Computed values

## Sn3SiGe4 in P3m1
HSEsol results
remark: doubtful: the step to a band edge, which was taken from another method's bands, may not hold here
calculated gap between filled and empty levels: 0.000 eV

## ordered W0.5Mo0.5B2 in P-6m2, hexagonal, substitutional vanadium impurity at the W site, 25% V doping
revPBE results
density of states within about 0.4 eV of the Fermi level: 0.309 states/eV per atom

## ordered Al0.5In0.5P in P-4m2, tetragonal
DFT-PBEsol results
density: 3.718 g/cm³
mean distance to the nearest neighbour: 2.420 Å
mean distance from In to its 4 nearest neighbours: 2.527 Å
mean distance from Al to its 4 nearest neighbours: 2.385 Å

## GeBiSbTe4 in R3m, rhombohedral, free-standing 2D crystal, 1-layer slab
r²SCAN+rVV10 results
remark: doubtful: it includes the strain energy of another functional's geometry
energy of formation: -0.1 eV per atom

## NbTa6SbN8O8 in P1, triclinic
LAK results
remark: doubtful: it includes the strain energy of another functional's geometry
energy of mixing from Ta3NbN4O4 and Ta3SbN4O4 in the Cm structure: 1.239 meV/atom

## PtSTe in P-3m1, trigonal, neutral missing Pt atom (next to 6 Te), 24-atom supercell, referenced to the pure elements
PBE+D3(BJ) results
defect formation energy: 1.7 eV

## (100)-oriented CoVSi surface in Pnma, orthorhombic, t_film = 11.8 Å
DFT-PBE results
density of states within about 0.2 eV of the Fermi level: 0.719 states/eV per atom

## (010)-oriented WNb surface in Cmme, orthorhombic, t_film = 9.2 Å
DFT-PBE results
mean distance to the nearest neighbour: 2.742 Å
distance between the film's outermost nuclei: 6.882 Å
shortest distance between two atoms: 2.701 Å

## InAl2SbAs2 in Imm2, (100) surface, 8.4 Å film
DFT (LDA) results
electron affinity: 4.2 eV

## LiGeTaO5 in C2/c, monoclinic, neutral Ta on the Ge site, 32-atom supercell
LAK results
net spin moment of the cell: 1 μB
largest spin moment on one atom: 0.334 μB

## In2AlN3 in Cmc21, (100) surface, 15.4 Å film
DFT-PBE results
surface energy: 1.4 J/m²

## TiSiC2 in P3m1, trigonal, substitutional vanadium impurity at the Ti site, 1 out of 9
RPBE results
calculated widest gap near the Fermi level: 0.990 eV
calculated gap between filled and empty levels: 0.000 eV